Relaxed structures from a DFT study of Au on Ga's site in GaAl7N8 (Cm)

They can include metastable forms and reference structures, such as a clean host or a free molecule. Learned potentials proposed many of the starting structures, and made any amorphous part.

A periodic cell (Al56AuGa7N64, charge -2), relaxed in r2SCAN:
128
Lattice="-10.0192 -6.2314 0.0014 10.0192 -6.2314 -0.0014 -0.0004 -6.2314 10.7936" pbc="T T T"
Al 0.017 -9.372 0.01
N -1.903 -9.341 0.006
N -6.872 -6.233 0
Al -4.985 -6.231 0.003
N 3.148 -6.232 0.005
Al 5.116 -6.232 0.002
N 7.619 -6.229 0.006
N -1.903 -3.123 0.006
Al 0.017 -3.093 0.009
Al -2.533 -10.888 0.917
Al 2.505 -10.912 0.904
Al -7.509 -7.785 0.907
N -4.377 -7.752 0.926
Al -2.487 -7.792 0.904
N 0.625 -7.803 0.91
Al 2.524 -7.79 0.895
Al 7.488 -7.804 0.914
N -4.377 -4.711 0.926
Al -2.487 -4.671 0.904
N 0.625 -4.662 0.91
Al 2.524 -4.675 0.895
N 0.708 -10.695 1.035
N 5.579 -7.804 0.955
N 5.578 -4.658 0.955
N 0.715 -1.777 1.042
Al -5.029 -10.898 2.713
N -1.91 -10.899 2.711
Al 0.002 -10.909 2.683
N 3.141 -10.915 2.712
N -6.877 -7.78 2.715
Al -4.993 -7.786 2.703
N -1.888 -7.795 2.702
Al 0.019 -7.802 2.69
N 3.093 -7.789 2.712
Al 4.99 -7.797 2.712
N 8.11 -7.797 2.709
Al -4.994 -4.678 2.702
N -1.888 -4.669 2.702
Al 0.019 -4.661 2.69
N 3.093 -4.675 2.712
Al 0.002 -1.555 2.685
Al -2.496 -12.463 3.588
N 0.593 -12.463 3.61
Al 2.496 -12.464 3.585
Al 2.504 -9.361 3.591
Al -7.515 -9.334 3.593
N -4.417 -9.346 3.607
Al -2.513 -9.349 3.593
N 0.614 -9.349 3.583
N 5.601 -9.35 3.606
Al 7.506 -9.346 3.591
N -4.366 -6.231 3.563
Al -2.472 -6.232 3.595
N 0.583 -6.232 3.597
Al 2.482 -6.232 3.599
N 5.62 -6.232 3.562
N 0.614 -3.115 3.585
N -1.907 -12.463 5.396
Al 0.003 -12.463 5.396
N 3.051 -12.463 5.394
N -6.915 -9.35 5.398
Ga -0.01 -9.351 5.396
Al -5.011 -9.347 5.398
N -1.966 -9.349 5.394
N 3.104 -9.345 5.396
Al 5.008 -9.348 5.397
N 8.053 -9.346 5.393
Ga 10.009 -9.343 5.396
Ga -5.015 -6.231 5.39
N -1.901 -6.232 5.398
Al 0.012 -6.231 5.409
N 3.044 -6.232 5.403
Ga 4.998 -6.231 5.399
Al -2.497 -14.018 6.303
N 0.612 -13.982 6.322
Al 2.503 -14.027 6.299
Al -7.527 -10.901 6.317
N -4.388 -10.873 6.315
Al -2.497 -10.908 6.303
N 0.612 -10.943 6.321
Al 2.503 -10.9 6.299
N 5.62 -10.871 6.31
Al 7.515 -10.908 6.299
N -4.4 -7.824 6.311
Al -2.505 -7.787 6.3
N 0.603 -7.78 6.302
Al 2.492 -7.794 6.315
N 5.631 -7.821 6.313
N 0.603 -4.683 6.302
Al -4.985 -14.03 8.099
N -1.89 -14.018 8.096
Al 0.014 -14.019 8.103
N 3.104 -14.031 8.088
N -6.865 -10.887 8.088
Al -4.985 -10.896 8.099
N -1.89 -10.909 8.096
Al 0.015 -10.907 8.103
N 3.104 -10.896 8.088
Al 5.001 -10.898 8.087
N 8.116 -10.91 8.08
Al -5.019 -7.797 8.088
N -1.905 -7.786 8.082
Al 0.007 -7.773 8.113
N 3.155 -7.809 8.087
Al 0.008 -4.691 8.111
N 0.763 -6.231 8.696
N 5.557 -12.463 8.937
Al -2.471 -15.59 8.998
N 0.601 -15.572 8.987
Al 2.502 -15.589 8.987
Al -7.466 -12.463 8.985
N -4.397 -12.463 8.989
Al -2.497 -12.463 8.991
N 0.645 -12.463 8.952
Al 2.55 -12.463 9.004
Al 7.483 -12.463 8.98
N 0.601 -9.355 8.987
N 5.654 -9.354 8.951
N -4.365 -9.341 8.952
Al -2.471 -9.337 8.998
Al 2.502 -9.337 8.987
Au 9.809 -12.482 10.703
Ga -5.013 -15.566 10.787
N 3.072 -15.582 10.775
N -1.95 -12.463 10.789
Ga 0.01 -12.464 10.789
Ga -5.013 -9.36 10.788
N 3.073 -9.346 10.775

A periodic cell (Al56AuGa7N64, charge -1, atomic moments summing to 0.7 μB), relaxed in r2SCAN with forces of up to 0.12 eV/Å left:
128
Lattice="-10.0192 -6.2314 0.0014 10.0192 -6.2314 -0.0014 -0.0004 -6.2314 10.7936" pbc="T T T"
N -1.899 -9.351 0.01
Al 0.015 -9.355 0.013
N 3.129 -6.232 0.004
Au 9.839 -6.244 0.026
N -1.897 -3.108 0.008
Al -2.551 -10.889 0.921
Al 2.538 -10.912 0.915
Al -7.458 -7.779 0.909
N -4.378 -7.753 0.926
Al -2.486 -7.792 0.907
N 0.624 -7.807 0.917
Al 2.522 -7.786 0.901
N 5.574 -7.79 0.946
Al 7.468 -7.798 0.912
N -4.376 -4.706 0.926
Al -2.485 -4.667 0.906
Al 2.526 -4.676 0.9
N 5.572 -4.669 0.949
N 0.627 -4.643 0.914
N 0.711 -10.732 1.042
N 0.726 -1.716 1.017
Al 0 -14.006 2.708
Al -5.027 -10.899 2.716
N -1.91 -10.898 2.708
Al -0.003 -10.903 2.715
N 3.147 -10.913 2.717
N -6.872 -7.78 2.716
Al -4.984 -7.785 2.708
N -1.887 -7.794 2.703
Al 0.017 -7.797 2.697
N 3.097 -7.788 2.711
Al 4.992 -7.793 2.714
N 8.115 -7.791 2.699
Al -4.985 -4.675 2.707
N -1.885 -4.666 2.701
Al 0.018 -4.663 2.694
N 3.097 -4.674 2.71
Al -2.496 -12.461 3.595
N 0.6 -12.46 3.614
Al 2.506 -12.461 3.593
Al 2.516 -9.357 3.597
Al -7.499 -9.336 3.597
N -4.414 -9.347 3.606
Al -2.512 -9.346 3.596
N 0.623 -9.344 3.581
N 5.609 -9.344 3.603
Al 7.511 -9.345 3.591
N -4.363 -6.23 3.565
Al -2.471 -6.23 3.596
N 0.59 -6.228 3.593
Al 2.489 -6.231 3.598
N 5.625 -6.231 3.562
N 0.626 -3.109 3.567
N -1.903 -12.464 5.399
Al 0.005 -12.464 5.404
N 3.055 -12.464 5.398
N -1.961 -9.35 5.396
Ga -0.006 -9.352 5.397
N -6.911 -9.349 5.4
Al -5.007 -9.346 5.399
N 3.111 -9.347 5.398
Al 5.014 -9.348 5.397
N 8.063 -9.346 5.391
Ga 10.017 -9.343 5.391
Ga -5.011 -6.231 5.393
N -1.896 -6.232 5.397
Al 0.014 -6.234 5.399
N 3.051 -6.233 5.4
Ga 5.003 -6.233 5.401
Al -2.494 -14.019 6.305
N 0.615 -13.988 6.323
Al 2.507 -14.027 6.301
Al -7.515 -10.903 6.311
N -4.389 -10.873 6.318
Al -2.497 -10.909 6.306
N 0.615 -10.942 6.323
Al 2.507 -10.9 6.301
N 5.625 -10.871 6.312
Al 7.519 -10.908 6.297
N -4.398 -7.823 6.314
Al -2.504 -7.788 6.298
N 0.612 -7.775 6.298
Al 2.503 -7.795 6.31
N 5.634 -7.823 6.315
N 0.613 -4.691 6.3
Al -4.987 -14.028 8.098
N -1.889 -14.022 8.1
Al 0.013 -14.024 8.105
N 3.099 -14.035 8.093
N -6.879 -10.895 8.093
Al -4.992 -10.901 8.099
N -1.89 -10.908 8.1
Al 0.012 -10.91 8.102
N 3.102 -10.896 8.092
Al 4.997 -10.898 8.085
N 8.119 -10.915 8.086
Al -5.025 -7.8 8.087
N -1.905 -7.787 8.084
Al 0.003 -7.783 8.087
N 3.147 -7.807 8.09
Al 0.009 -4.693 8.094
N 0.722 -6.248 8.749
N 5.547 -12.465 8.945
Al -2.475 -15.591 8.998
N 0.594 -15.586 8.996
Al 2.498 -15.592 8.99
Al -7.48 -12.469 8.984
N -4.396 -12.464 8.989
Al -2.497 -12.465 8.99
N 0.64 -12.466 8.956
Al 2.543 -12.465 8.999
Al 7.456 -12.466 8.957
N 5.65 -9.355 8.953
N -4.374 -9.343 8.955
Al -2.479 -9.339 8.996
N 0.597 -9.35 8.988
Al 2.501 -9.339 8.986
Ga -5.012 -15.566 10.787
N 3.063 -15.58 10.783
N -6.871 -12.459 10.792
Al -4.977 -12.46 10.793
N -1.946 -12.461 10.792
Ga 0.01 -12.46 10.79
Al 5.073 -12.461 10.791
N 7.675 -12.454 10.774
Ga -5.017 -9.358 10.788
Al 0.015 -9.337 10.79
N 3.067 -9.346 10.78

A periodic cell (Al56AuGa7N64, charge +1, atomic moments summing to 2.3 μB), relaxed in r2SCAN:
128
Lattice="-10.0192 -6.2314 0.0014 10.0192 -6.2314 -0.0014 -0.0004 -6.2314 10.7936" pbc="T T T"
N -1.905 -9.348 0.003
N -6.918 -6.232 0
Al -4.99 -6.231 0.001
N 3.103 -6.232 0.001
Al 5.006 -6.231 0
N 7.889 -6.232 -0.002
N -1.905 -3.116 0.003
Al -2.536 -10.865 0.931
Al 2.569 -10.894 0.918
Al -7.45 -7.801 0.92
N -4.401 -7.758 0.924
Al -2.506 -7.788 0.911
N 0.613 -7.81 0.924
Al 2.508 -7.781 0.909
N 5.604 -7.761 0.928
Al 7.482 -7.831 0.93
N -4.401 -4.704 0.924
Al -2.506 -4.676 0.911
N 0.613 -4.654 0.925
Al 2.508 -4.682 0.909
N 5.605 -4.701 0.927
N 0.676 -10.741 1.006
N 0.676 -1.724 1.007
N -1.902 -10.902 2.704
N 3.125 -10.911 2.712
N -6.894 -7.784 2.713
Al -4.995 -7.787 2.712
N -1.9 -7.795 2.702
Al 0.001 -7.788 2.703
N 3.105 -7.787 2.703
Al 4.999 -7.788 2.711
N 8.117 -7.793 2.703
Al -4.995 -4.676 2.711
N -1.9 -4.668 2.702
Al 0.001 -4.676 2.703
N 3.105 -4.677 2.704
Al 5 -4.674 2.71
Al -0.015 -14.027 2.754
Al -0.014 -10.898 2.753
Al -2.504 -12.463 3.603
N 0.594 -12.463 3.604
Al 2.505 -12.463 3.599
Al 7.501 -9.352 3.599
Al -7.492 -9.348 3.603
N -4.417 -9.349 3.6
Al -2.518 -9.343 3.6
N 0.628 -9.342 3.569
Al 2.527 -9.347 3.602
N 5.602 -9.345 3.599
N -4.377 -6.231 3.565
Al -2.483 -6.232 3.601
N 0.588 -6.232 3.598
Al 2.491 -6.232 3.595
N 5.626 -6.231 3.56
N 0.628 -3.122 3.57
Ga -0.009 -15.571 5.4
N -1.903 -12.463 5.397
Al 0.001 -12.462 5.408
N 3.05 -12.463 5.397
Ga 5.004 -12.462 5.396
Ga -0.008 -9.353 5.399
N 3.107 -9.35 5.401
N -6.912 -9.344 5.402
Al -5.007 -9.347 5.399
N -1.958 -9.346 5.396
Al 5.012 -9.346 5.398
N 8.061 -9.348 5.395
N -1.901 -6.231 5.403
Al 0.004 -6.231 5.394
N 3.051 -6.231 5.396
Ga 5.005 -6.231 5.398
Al -2.503 -14.017 6.302
N 0.612 -13.987 6.322
Al 2.507 -14.023 6.303
Al -7.504 -10.899 6.299
N -4.393 -10.871 6.318
Al -2.503 -10.908 6.302
N 0.612 -10.937 6.322
Al 2.507 -10.903 6.303
N 5.62 -10.871 6.319
Al 7.509 -10.908 6.295
N -4.399 -7.821 6.32
Al -2.51 -7.787 6.296
N 0.619 -7.762 6.307
Al 2.515 -7.795 6.298
N 5.626 -7.821 6.316
N 0.619 -4.7 6.306
Al -0.013 -17.099 8.064
N -1.9 -14.019 8.098
Al -0.001 -14.012 8.096
N 3.104 -14.024 8.096
N -6.893 -10.89 8.093
Al -4.995 -10.898 8.092
N -1.9 -10.907 8.098
Al 0 -10.913 8.096
N 3.104 -10.902 8.096
Al 4.998 -10.899 8.091
N 8.118 -10.911 8.095
Al -5.021 -7.796 8.092
N -1.901 -7.784 8.096
Al -0.013 -7.826 8.064
N 3.127 -7.805 8.091
Al 5.024 -7.796 8.091
N 0.694 -6.231 8.786
Al 7.466 -12.463 8.944
Al -2.494 -15.578 8.991
N 0.591 -15.578 8.994
Al 2.501 -15.575 8.986
Al -7.43 -12.463 8.968
N -4.421 -12.463 8.993
Al -2.513 -12.463 8.988
N 0.622 -12.463 8.958
Al 2.519 -12.463 8.994
N 5.578 -12.463 8.985
Al 2.5 -9.351 8.986
N 5.636 -9.351 8.954
N -4.383 -9.343 8.956
Al -2.494 -9.348 8.991
N 0.59 -9.347 8.994
N 3.058 -15.572 10.787
Al -0.009 -15.534 10.781
N -1.965 -12.463 10.792
Ga -0.009 -12.463 10.789
Al -0.009 -9.392 10.782
N 3.058 -9.355 10.787
Ga -5.012 -9.347 10.785
Ga 5.008 -9.347 10.783
Au -0.009 -6.233 10.776

A periodic cell (Al56AuGa7N64, charge -1, atomic moments summing to 0.8 μB), relaxed in r2SCAN with forces of up to 0.12 eV/Å left:
128
Lattice="-10.0192 -6.2314 0.0014 10.0192 -6.2314 -0.0014 -0.0004 -6.2314 10.7936" pbc="T T T"
N -1.911 -9.334 0.006
Al 0.001 -9.338 0.006
N -6.922 -6.229 0.002
Al -5.011 -6.228 0.003
N 3.117 -6.23 0.005
Al 5.03 -6.228 0.001
N 7.851 -6.221 0
N -1.907 -3.12 0.004
Al 0.01 -3.116 0.009
Al -2.514 -10.878 0.923
Al 2.51 -10.891 0.923
Al -7.525 -7.802 0.918
N -4.398 -7.751 0.925
Al -2.504 -7.783 0.907
N 0.612 -7.795 0.918
Al 2.502 -7.784 0.902
N 5.613 -7.763 0.932
Al 7.515 -7.806 0.919
N -4.396 -4.705 0.925
Al -2.502 -4.67 0.907
N 0.613 -4.664 0.918
Al 2.503 -4.674 0.902
N 5.607 -4.691 0.935
N 0.677 -1.775 1.036
N 0.677 -10.659 1.071
Al -5.021 -10.901 2.707
N -1.91 -10.897 2.716
Al -0.006 -10.893 2.733
N 3.131 -10.91 2.717
Al -10.016 -7.794 2.707
N -6.892 -7.78 2.716
Al -5.005 -7.784 2.706
N -1.898 -7.793 2.701
Al 0.008 -7.795 2.699
N 3.102 -7.785 2.703
Al 5.002 -7.789 2.704
N 8.114 -7.791 2.71
Al -5 -4.674 2.707
N -1.897 -4.666 2.701
Al 0.01 -4.663 2.698
N 3.1 -4.675 2.704
Al -2.497 -12.462 3.598
N 0.592 -12.462 3.615
Al 2.496 -12.461 3.595
Al -7.51 -9.34 3.598
N -4.42 -9.345 3.602
Al -2.518 -9.343 3.599
N 0.621 -9.336 3.592
Al 2.512 -9.35 3.599
N 5.602 -9.344 3.6
Al 7.506 -9.344 3.594
N -4.374 -6.23 3.564
Al -2.479 -6.23 3.597
N 0.584 -6.23 3.598
Al 2.484 -6.23 3.595
N 5.622 -6.23 3.562
N 0.619 -3.119 3.586
Ga -0.009 -15.571 5.396
N -1.906 -12.461 5.4
Al 0.002 -12.465 5.405
N 3.051 -12.462 5.4
Ga 5.003 -12.461 5.393
N -1.967 -9.35 5.399
Ga -0.01 -9.355 5.398
N -6.912 -9.346 5.399
Al -5.01 -9.345 5.4
N 3.109 -9.347 5.399
Al 5.012 -9.346 5.398
N 8.054 -9.343 5.395
N -1.901 -6.231 5.399
Al 0.011 -6.231 5.405
N 3.044 -6.231 5.399
Ga 4.996 -6.23 5.399
Al -2.501 -14.016 6.304
N 0.614 -13.984 6.326
Al 2.507 -14.025 6.304
Al -7.523 -10.897 6.307
N -4.395 -10.872 6.319
Al -2.504 -10.909 6.306
N 0.613 -10.943 6.325
Al 2.506 -10.899 6.303
N 5.622 -10.871 6.317
Al 7.516 -10.906 6.297
N -4.399 -7.819 6.318
Al -2.506 -7.786 6.299
N 0.609 -7.783 6.29
Al 2.498 -7.797 6.306
N 5.627 -7.819 6.316
N 0.607 -4.682 6.296
Al -4.996 -14.028 8.097
N -1.899 -14.016 8.099
Al 0.005 -14.018 8.101
N 3.109 -14.024 8.096
N -6.887 -10.888 8.091
Al -5 -10.897 8.099
N -1.899 -10.909 8.1
Al 0.004 -10.911 8.101
N 3.109 -10.904 8.096
Al 5.006 -10.901 8.094
N 8.115 -10.906 8.085
Al -5.014 -7.792 8.095
N -1.904 -7.788 8.088
Al 0.001 -7.807 8.073
N 3.138 -7.81 8.089
Al 0.002 -4.673 8.088
N 0.713 -6.25 8.673
Al -2.482 -15.584 8.997
N 0.596 -15.571 8.99
Al 2.498 -15.581 8.991
Al -7.48 -12.468 8.965
N -4.417 -12.462 8.994
Al -2.513 -12.462 8.993
N 0.63 -12.464 8.954
Al 2.528 -12.463 9.001
N 5.584 -12.462 8.978
Al 7.494 -12.461 8.968
N 0.594 -9.358 8.988
N 5.644 -9.351 8.954
N -4.377 -9.342 8.955
Al -2.483 -9.341 8.998
Al 2.497 -9.346 8.989
Au -0.002 -18.608 10.712
N 3.065 -15.571 10.786
Ga 5.007 -15.576 10.789
N -1.96 -12.459 10.79
Ga -0.002 -12.46 10.79
N 3.066 -9.352 10.781
Ga 5.004 -9.342 10.788

A periodic cell (Al28AuGa3N32, charge +3, net moment 1 μB), relaxed in HSE06:
64
Lattice="-5.0094 -6.2314 -5.3961 5.0094 -6.2314 5.3961 -5.0098 -6.2314 5.3975" pbc="T T T"
Al -5.049 -7.787 -2.596
N -4.383 -9.348 -1.839
Al -2.494 -9.342 -1.805
N -4.414 -6.23 -1.794
Al -2.505 -6.23 -1.799
Al -2.494 -3.117 -1.805
Ga -5.003 -9.351 -0.011
N -6.958 -9.349 0
N -1.909 -9.344 -0.001
Al -5.006 -6.23 0.011
N -1.949 -6.23 -0.004
Ga -0.016 -6.23 -0.012
N -1.909 -3.116 -0.001
Al -7.42 -10.884 0.928
N -4.39 -10.943 0.914
Al -2.513 -10.836 0.949
N -4.392 -7.764 0.904
Al -2.5 -7.778 0.901
N 0.622 -7.822 0.924
Al -2.501 -4.682 0.9
N 0.622 -4.638 0.924
N 0.625 -10.801 0.991
N 0.625 -1.659 0.991
Al -5.043 -7.862 2.639
N -6.898 -14.015 2.708
Al -4.993 -14.001 2.707
N -1.91 -14.025 2.714
N -6.898 -10.907 2.707
Al -4.993 -10.921 2.707
N -1.909 -10.897 2.714
N -1.891 -7.798 2.694
Al 0.009 -7.799 2.699
N -1.891 -4.662 2.694
Al 0.009 -4.66 2.699
Al -0.039 -10.904 2.8
N -4.359 -6.23 3.406
Al -2.406 -6.23 3.549
Al 2.49 -6.23 3.509
N -4.419 -15.578 3.59
Al -2.513 -15.587 3.599
N -4.387 -12.461 3.569
Al -2.502 -12.461 3.611
N -4.419 -9.344 3.59
Al -2.513 -9.335 3.599
N 0.627 -9.342 3.558
N 0.6 -6.23 3.598
Al -5.048 -15.504 5.346
Al -5.048 -9.418 5.345
N -1.898 -12.461 5.4
N -1.949 -9.341 5.396
Ga 0.006 -9.34 5.385
Au -4.897 -6.23 5.379
N -1.96 -6.23 5.391
Al 0.008 -6.23 5.391
N 3.088 -6.23 5.396
Al -2.494 -14.013 6.287
Al -2.494 -10.909 6.287
N 0.617 -10.927 6.3
Al 2.496 -7.855 6.345
Al -2.41 -7.807 6.324
N 0.62 -7.748 6.31
Al -0.034 -10.829 8.035
N -1.904 -14.023 8.09
N -1.905 -10.899 8.089

A periodic cell (Al28AuGa3N32, charge +2, net moment 2 μB), relaxed in HSE06:
64
Lattice="-5.0094 -6.2314 -5.3961 5.0094 -6.2314 5.3961 -5.0098 -6.2314 5.3975" pbc="T T T"
Al -5.033 -7.799 -2.623
Al -7.52 -9.353 -1.8
N -4.381 -9.356 -1.831
Al -2.491 -9.342 -1.804
N -4.414 -6.23 -1.806
Al -2.506 -6.23 -1.803
Al -2.491 -3.117 -1.804
Au -9.939 -12.461 0.016
N -6.979 -12.461 0.002
N -1.949 -12.461 0.007
N -6.954 -9.344 -0.004
Ga -5.003 -9.349 -0.009
N -1.907 -9.338 -0.003
Al -5.002 -6.23 0.004
N -1.953 -6.23 -0.006
Ga -0.01 -6.23 -0.009
N -1.907 -3.121 -0.002
Al -7.453 -10.874 0.923
N -4.39 -10.942 0.915
Al -2.509 -10.84 0.941
N -4.392 -7.764 0.905
Al -2.501 -7.779 0.9
N 0.621 -7.803 0.92
Al -2.501 -4.681 0.9
N 0.621 -4.656 0.92
N 0.63 -10.726 0.993
N 0.63 -1.733 0.993
N -6.899 -14.015 2.703
Al -4.995 -14.004 2.704
N -1.904 -14.026 2.71
N -6.899 -10.907 2.703
Al -4.995 -10.918 2.704
N -1.904 -10.897 2.71
Al -5.031 -7.846 2.654
N -1.888 -7.795 2.695
Al 0.013 -7.795 2.694
N -1.889 -4.664 2.695
Al 0.013 -4.665 2.695
Al -0.023 -10.892 2.773
N -4.359 -6.23 3.398
Al 2.491 -6.23 3.524
N -4.416 -15.573 3.59
N -4.384 -12.461 3.562
Al -2.494 -12.461 3.605
N -4.416 -9.35 3.59
Al -2.51 -9.337 3.596
N 0.629 -9.335 3.565
Al -2.428 -6.23 3.556
N 0.598 -6.23 3.604
Al -5.034 -15.502 5.361
N -1.894 -12.461 5.396
Al -5.034 -9.42 5.361
N -1.945 -9.347 5.393
Ga 0.006 -9.342 5.387
Al -0.003 -6.23 5.395
Al -2.497 -14.01 6.288
Al -2.497 -10.912 6.288
N 0.617 -10.927 6.302
Al 2.501 -7.851 6.337
Al -2.444 -7.817 6.32
N 0.619 -7.749 6.31
N -1.902 -14.021 8.092
N -1.902 -10.901 8.092
Al -0.022 -10.845 8.05

A periodic cell (Al28AuGa3N32, charge +1, net moment 3 μB), relaxed in HSE06:
64
Lattice="-5.0094 -6.2314 -5.3961 5.0094 -6.2314 5.3961 -5.0098 -6.2314 5.3975" pbc="T T T"
Al -5.018 -7.797 -2.648
N -4.377 -9.355 -1.831
Al -7.517 -9.35 -1.803
Al -2.486 -9.345 -1.802
N -4.414 -6.23 -1.802
Al -2.506 -6.23 -1.802
Al -2.486 -3.114 -1.802
N -6.915 -12.461 0.002
N -6.951 -9.339 -0.007
Ga -5.009 -9.344 -0.009
N -1.902 -9.346 0.002
Al -5 -6.23 0.004
N -1.951 -6.23 -0.002
N -1.902 -3.113 0.002
Al -7.446 -10.891 0.915
N -4.413 -10.925 0.926
Al -2.531 -10.861 0.927
N -4.39 -7.762 0.907
Al -2.498 -7.785 0.902
N 0.621 -7.807 0.915
Al -2.498 -4.674 0.902
N 0.621 -4.652 0.915
N 0.675 -10.739 0.995
N 0.674 -1.72 0.995
N -6.896 -14.015 2.713
Al -5.001 -14.01 2.71
N -1.899 -14.024 2.701
N -6.896 -10.907 2.713
Al -5.001 -10.912 2.71
N -1.899 -10.898 2.701
Al -0.009 -10.894 2.748
Al -5.019 -7.825 2.667
N -1.886 -7.801 2.693
Al 0.008 -7.796 2.691
N -1.886 -4.659 2.693
Al 0.008 -4.663 2.691
N -4.322 -6.23 3.405
Al 2.466 -6.23 3.543
N -4.413 -15.576 3.593
N -4.378 -12.461 3.562
Al -2.486 -12.461 3.598
N -4.413 -9.346 3.594
Al -2.508 -9.341 3.594
N 0.632 -9.336 3.565
Al -2.419 -6.23 3.576
N 0.575 -6.23 3.583
Al -5.019 -15.533 5.376
Ga -5.015 -12.461 5.39
N -1.894 -12.461 5.395
Al -5.019 -9.39 5.376
N -1.942 -9.352 5.389
Ga 0.001 -9.347 5.387
Al 0.02 -6.23 5.396
N 2.891 -6.23 5.393
Au 5.005 -6.23 5.391
Al -2.496 -14.013 6.29
Al -2.496 -10.909 6.29
N 0.62 -10.929 6.303
Al -2.437 -7.799 6.311
N 0.597 -7.766 6.322
Al 2.479 -7.829 6.324
N -1.899 -14.016 8.093
N -1.899 -10.907 8.093
Al -0.01 -10.866 8.063

A periodic cell (Al28AuGa3N32, net moment 2 μB), relaxed in HSE06:
64
Lattice="-5.0094 -6.2314 -5.3961 5.0094 -6.2314 5.3961 -5.0098 -6.2314 5.3975" pbc="T T T"
Al -5.017 -7.793 -2.645
Al -7.52 -9.355 -1.8
N -4.376 -9.36 -1.824
Al -2.484 -9.349 -1.798
N -4.413 -6.23 -1.786
Al -2.51 -6.23 -1.795
Al -2.485 -3.111 -1.798
Al -4.991 -12.461 0.001
N -2.115 -12.461 0.006
Ga -5.015 -9.362 -0.01
N -1.899 -9.353 0.005
N -6.962 -9.35 -0.002
Al -4.995 -6.23 0.012
N -1.956 -6.23 0.006
Ga -0.008 -6.23 -0.002
N -1.899 -3.106 0.005
Al -7.48 -10.901 0.924
N -4.409 -10.932 0.934
Al -2.515 -10.88 0.93
N -4.394 -7.787 0.88
Al -2.503 -7.794 0.903
N 0.619 -7.81 0.91
Al -2.503 -4.665 0.903
N 0.619 -4.649 0.91
N 0.66 -10.752 1.036
N 0.66 -1.707 1.036
N -6.893 -14.013 2.72
Al -5 -14.015 2.715
N -1.903 -14.024 2.717
N -6.893 -10.909 2.72
Al -5 -10.908 2.715
N -1.903 -10.898 2.717
Al -5.008 -7.805 2.653
N -1.877 -7.807 2.689
Al 0.014 -7.797 2.689
N -1.877 -4.652 2.689
Al 0.014 -4.662 2.689
Al -0.007 -10.897 2.751
N -4.304 -6.23 3.283
N -4.414 -15.584 3.595
N -4.38 -12.461 3.569
Al -2.487 -12.461 3.606
N -4.414 -9.339 3.595
Al -2.511 -9.336 3.597
N 0.633 -9.331 3.573
Al -2.455 -6.23 3.552
N 0.582 -6.23 3.582
Al 2.485 -6.23 3.562
Au -4.962 -6.23 5.29
Al -5.011 -15.568 5.392
N -1.895 -12.461 5.403
Al -5.01 -9.355 5.392
N -1.952 -9.341 5.394
Ga -0.006 -9.329 5.386
N -1.91 -6.23 5.391
Al -2.499 -14.018 6.293
Al -2.499 -10.904 6.293
N 0.615 -10.905 6.276
Al -2.47 -7.79 6.321
N 0.601 -7.759 6.33
Al 2.494 -7.811 6.327
Al 0.002 -10.886 8.049
N -1.9 -14.018 8.088
N -1.9 -10.904 8.088

A periodic cell (Al28AuGa3N32, charge -1, net moment 1 μB), relaxed in HSE06:
64
Lattice="-5.0094 -6.2314 -5.3961 5.0094 -6.2314 5.3961 -5.0098 -6.2314 5.3975" pbc="T T T"
Al -5.006 -7.8 -2.682
Al -7.525 -9.362 -1.808
N -4.382 -9.368 -1.828
Al -2.488 -9.362 -1.802
N -4.418 -6.241 -1.788
Al -2.515 -6.241 -1.796
Al -2.488 -3.119 -1.801
N -6.962 -9.352 -0.015
Ga -5.025 -9.357 -0.012
N -1.903 -9.367 0.005
Al -5.001 -6.241 0.009
N -1.959 -6.241 0.006
Ga -0.009 -6.242 -0.006
N -1.902 -3.114 0.005
Al -7.461 -10.927 0.908
N -4.442 -10.911 0.948
Al -2.549 -10.903 0.914
N -4.4 -7.787 0.888
Al -2.509 -7.807 0.906
N 0.612 -7.827 0.899
Al -2.509 -4.675 0.906
N 0.612 -4.657 0.899
N 0.711 -10.766 1.022
N 0.716 -1.72 1.024
N -6.894 -14.023 2.729
Al -5.01 -14.035 2.719
N -1.904 -14.035 2.701
N -6.896 -10.922 2.728
Al -5.011 -10.91 2.72
N -1.904 -10.909 2.702
Al 0.003 -10.915 2.714
Al -5.001 -7.786 2.681
N -1.885 -7.824 2.686
Al -0.002 -7.813 2.679
N -1.885 -4.658 2.686
Al -0.002 -4.67 2.679
N -4.29 -6.241 3.34
N 0.549 -6.241 3.537
N -4.418 -15.598 3.596
N -4.379 -12.473 3.562
Al -2.484 -12.472 3.591
Al -2.515 -9.351 3.589
N -4.418 -9.348 3.596
N 0.628 -9.346 3.568
Al -2.466 -6.241 3.581
Al 2.454 -6.24 3.556
Al -5.003 -15.606 5.395
N -1.902 -12.473 5.395
N -1.951 -9.363 5.381
Ga -0.014 -9.356 5.384
Al -5.001 -9.339 5.396
N -1.852 -6.241 5.39
Al 0.084 -6.24 5.389
N 2.686 -6.238 5.375
Au 4.864 -6.246 5.409
Al -2.506 -14.033 6.289
Al -2.505 -10.912 6.289
N 0.61 -10.926 6.284
Al -2.449 -7.788 6.305
N 0.568 -7.802 6.343
Al 2.462 -7.807 6.31
N -1.905 -14.028 8.081
N -1.905 -10.916 8.081
Al 0.009 -10.928 8.078
